DFT results

Crystal	Space group	System	Method	Remark	Energy of substitution [eV]
Ge₃N₄	I4̄3d	O_{N} center, 1 in every 16 substituted	MACE-MPA-0 (machine-learned potential)	-	-1.95
AgLi₅AlSn	R3m	Pb_{Ag} center, 1 in every 4 substituted	DFT (PBEsol)	-	0.39
CuPt-ordered Ga₀.₅Al₀.₅As	-	Si_{Ga} center, 1 in every 7 substituted	r2SCAN+D3(BJ)	doubtful: it includes the strain energy of another functional's geometry	1.84
SnMoS₄	P6̄m2	Bi_{Sn} center, -2% biaxial strain in the (0001) plane, 1/4 doping	PBE+D3(BJ)	-	1.50